DFT results

[HISS+SOC] Ta3Mn (P4/mmm), (110) slab, 8.8 Å thick film (remark: doubtful: it includes the strain energy of another functional's geometry): surface energy = 3.42 J/m²
[r²SCAN] Hf2CoSi2 (C2/m): formation energy = -0.84 eV per atom
[r²SCAN] Sr2RuTlO6 (C2/m), La substituting for Sr, 1 in 6 (remark: not the ground state): lattice constant a = 9.901 Å, lattice constant b = 5.758 Å, lattice constant c = 5.863 Å, mean distance from the doped site to its 5 nearest neighbours = 2.429 Å, change in volume per atom = 0.811 %
[DD-RSH-CAM] Cs2TaSI5 (I4mm), Br(S), site fraction 1/4 (remark: doubtful): calculated widest gap near the Fermi level = 2.029 eV
[optPBE-vdW] SrLaAg10 (Pmmm), Au(Ag) (site 2 of 5), site fraction 1/20 (remark: doubtful: it includes the strain energy of another functional's geometry): substitution energy = -0.43 eV
[r²SCAN] Ga2Al2AsSb3 (Cm), (010) slab, 10.7 Å thick film: surface energy = 0.62 J/m²
[r²SCAN+SOC] MoPd6Zn (P4/mmm): density of states within about 0.4 eV of the Fermi level = 0.572 states/eV per atom
[HSE06] AlIn7 (P-6m2) (remark: doubtful: it includes the strain energy of another functional's geometry): formation energy = 0.08 eV per atom